First-principles data

Al adatom on single-layer 1T-SnS₂, unreacted adsorbed state by r²SCAN+rVV10 (remark: this method missed its lab check; the intact adatom is only metastable) => binding energy against the free atom (positive if bound) 2.43 eV